Computed values

Al3AsGaSb3 [P3m1, #156], (11-20) face, 4.3 Å slab
functional: sX-LDA
electron affinity (EA): 3.91 eV

AuCdRbS2 [Pcca, #54], (001) face, 13.9 Å slab
functional: DFT-PBEsol
electron affinity (EA): 3.12 eV

AsGa3P2 [Cc, #9], (010) face, 11.7 Å slab
functional: DFT-PBEsol
electron affinity (EA): 4.21 eV

TiRhAs [F-43m], (110) surface, 4.1 Å film
functional: DFT-r2SCAN
electron affinity (EA): 3.79 eV

AsNaSr [F-43m, #216], (110) face, 15.1 Å slab
functional: rVV10
electron affinity (EA): 3.07 eV

BiCuSr [P63/mmc, #194], (11-20) face, 9.2 Å slab
functional: GAM
electron affinity (EA): 3.28 eV

PRbZn [P-6m2, #187], (11-20) face, 12.2 Å slab
functional: DFT-HSE06
electron affinity (EA): 1.86 eV

KRhSe2 [R-3m, #166], (11-20) face, 9.6 Å slab
functional: DFT-PBEsol
electron affinity (EA): 3.57 eV

ordered CdS0.2Se0.8 [I-4, #82], (100) face, 9.5 Å slab
functional: DFT-r2SCAN
electron affinity (EA): 4.61 eV

As2BaLi4 [R-3m, #166], (11-20) face, 11.1 Å slab
functional: DFT-HSE06
electron affinity (EA): 2.50 eV

S2Sb4SeTe3 [Cm, #8], freestanding sheet, 1 monolayer
functional: rVV10
remark: doubtful
electron affinity (EA): 5.25 eV

BrHIY, neutral Br vacancy in a sheet, cell size N_atoms = 36
functional: DFT-HSE06
remark: doubtful
electron affinity (EA): 3.04 eV